SevenNet-0 (machine-learned potential) predicts that Cu2InBTe4 (I-4) has a ΔHf of -0.07 eV atom⁻¹.

SevenNet-l3i5+D3(BJ) (machine-learned potential) predicts that NaHSe (P4/nmm, tetragonal) has a ΔHf of -0.55 eV atom⁻¹. In the lab, NaHSe (II, R-3m) shows a formation enthalpy of -27.8 kcal/mol.